sinoite (Si2N2O), H in an interstitial position adjacent to an O-on-N antisite, charge 0, atom: Si with 1 H at 1.46 Å, 1 O at 1.62 Å and 2 N at 1.74 Å, 1.5 Å from the defect by HSE06 ΔSCF on r2SCAN geometries (remark: such values missed their lab check; the frozen core may make Si's shifts 10 to 20% too large) → Si 2p core-electron binding energy shift (ΔCEBE) relative to the pristine lattice -0.56 eV
180° domain wall of (010) orientation in HfO2 in its polar orthorhombic Pca2_1 structure, with the tetragonal pattern kept and the polar layers in register, strained across the polar axis by -3% along a and 0% along b by HSE06 on r2SCAN+rVV10 geometries (remark: not checked against measurements) → calculated bandgap energy (of a single domain, on the supercell's k-mesh) 6.07 eV, calculated bandgap energy (with the walls, on the supercell's k-mesh) 5.97 eV, VBM shift relative to a single domain 0.10 eV, CBM shift with respect to the single domain 0.00 eV